DFT results

formula  space group  method  calculated smallest direct gap [eV]
GaAlBi2  P-4m2  B3LYP  0.483